{"formula": "rock-salt MnO", "sg": "Fm-3m", "xc": "revPBE", "ωTO(Γ) [cm^-1]": 161, "experiment": "zone-centre TO phonon 268 cm⁻¹ (298 K, infrared absorption)"}
{"formula": "c-BN", "xc": "revPBE+D3", "ωTO(Γ) [cm^-1]": 1055, "experiment": "zone-centre TO phonon 1056 cm⁻¹ (cubic, polycrystal, 300 K, Raman)"}